DFT results

r2SCAN predicts that Mo₂WO₉ (Cmmm, orthorhombic) (remark: doubtful: the cell and its end members may not have kept one structure) has an excess enthalpy over a mechanical mixture of P6/mmm WO₃ and P6/mmm MoO₃ of 0.937 meV atom⁻¹.